wurtzite gallium nitride (P6$_{3}$mc), (Mn$_{\mathrm{Ga}}$ + H$_{\mathrm{i}}$) complex, charge +1, spin 2, about Cs symmetry, nucleus: Ga with 4 N at 1.94 to 2.02 Å, 4.45 Å from the atom with the most spin by DD-PBE0 on HSE06 geometries → ⁶⁹Ga quadrupolar coupling constant C$_{Q}$ 18.4 MHz, spin density integrated over the atom's Voronoi cell 0.015 electrons
monoclinic Ga₂O₃, Tc on the Ga site, charge +1, spin 3/2, on the Ga site with 6 O at a mean 2.00 Å, about Cs symmetry, nucleus: Ga with 4 O at 1.82 to 1.89 Å, 3.45 Å from the atom with the most spin, mean of 2 alike by DD-PBE0 on HSE06 geometries → ⁶⁹Ga quadrupolar coupling constant C$_{Q}$ 21.0 MHz, spin density integrated over the atom's Voronoi cell 0.003 electrons
rutile (titanium dioxide), (Ga$_{\mathrm{Ti}}$ + H$_{\mathrm{i}}$) complex, charge -1, spin 1/2, about C1 symmetry, nucleus: Ga with 6 O at 1.94 to 2.03 Å, part of the defect, 3.5 Å from the atom with the most spin by PBEsol on HSE06 geometries → ⁶⁹Ga quadrupolar coupling constant C$_{Q}$ -9.03 MHz, spin density integrated over the atom's Voronoi cell 0.000 electrons
MgO (Fm-3m), Ga on Mg's site next to a vacancy of Mg, charge 0, spin 1/2, about Cs symmetry, nucleus: Ga with 6 O at 1.95 to 2.13 Å, part of the defect, 4.6 Å from the atom with the most spin by DD-PBE0 on HSE06 geometries (remark: HSE06, which gave the structure, may spread the hole too far) → ⁶⁹Ga quadrupolar coupling constant C$_{Q}$ -8.72 MHz, spin density integrated over the atom's Voronoi cell 0.000 electrons